Calculated properties

Formula; Space group; Case; Method; Barrier height for electron injection from CdTe (HSE06) [eV]; HSE06 hole injection barrier from CdTe [eV]; HSE06 limiting barrier height for carriers from CdTe [eV]
Cd(BF4)I(001) surface; C2, No. 5; atoms: as cut, against: CdTe; band alignment (HSE06, as a correction to r2SCAN+rVV10); 0.31; 2.05; 0.31